Computed values

When a (10-11)-oriented Cu3Si2 surface (R-3m) (9.3 Å thick layer) is calculated with HISS, the density of states within about 0.2 eV of the Fermi level is 0.222 states/eV per atom.

We ran r2SCAN+D3(BJ) on a sheet of TiS2 (R3m) (5 layers) (remark: doubtful: the smearing may have much effect on the result) and found that its theoretical smallest direct gap is 0.834 eV.

We ran DFT (r2SCAN) on a neutral vacancy on the Zn sublattice (site 4 of 4) in Cd2Zn4S3Se3 (P3m1) (48-atom cell, chemical potentials of the pure elements) (remark: doubtful) and found that its defect formation energy is 3.53 eV.

When Sr on the La site in LaGe2TaO8 (I-4) (1 in every 4 substituted) is calculated with DFT (r2SCAN), the lattice constant a is 4.927 Å, the lattice constant c is 11.17 Å, the mean distance from the doped site to its 8 nearest neighbours is 2.462 Å and the change in volume per atom is -0.063 %.

We ran optB88-vdW on Ge substituting for As (8-fold site) in Zr3Ti4As4 (Immm) (12.5% Ge) and found that its density of states within about 0.4 eV of the Fermi level is 0.757 states/eV per atom.

We ran MS0 on Ni on the Cu site in AgCu4Bi (F-43m) (1 in every 16 substituted) (remark: doubtful: it includes the strain energy of another functional's geometry) and found that its substitution energy is 0.28 eV.

We ran r2SCAN+rVV10 on Re substituting for Mn in MnCl2Br2 (P-1) (1 in 6) and found that its net spin moment of the cell is 18 μB and its largest spin moment on one atom is 3.262 μB.

We ran hybrid DFT (HSE06) on a (11-20)-oriented SrMgPd2 surface (R-3m) (9.0 Å thick layer) and found that its work function is 3.29 eV.

We ran DFT (r2SCAN) on a (1 0 0)-oriented AuAg5Zn6 surface (C2/m) (20.3 Å thick layer) and found that its density of states within about 0.2 eV of the Fermi level is 0.278 states/eV per atom.

We ran DFT (r2SCAN) on Sb on the Bi site in Ti6ZnBi (Pm-3) (1 in every 4 substituted) and found that its lattice constant a is 5.163 Å, its mean distance from the doped site to its 12 nearest neighbours is 2.870 Å and its change in volume per atom is -0.629 %.

We ran DFT (LDA) on Mg3Au2In (P4/mmm) (remark: doubtful) and found that its density of states within about 0.2 eV of the Fermi level is 0.328 states/eV per atom.

We ran hybrid DFT (HSE06) on a neutral vacancy on the Nb sublattice (site 1 of 3) in LiNb4O6 (Pmmm) (cell size N_atoms = 33) and found that its density of states within about 0.4 eV of the Fermi level is 0.186 states/eV per atom.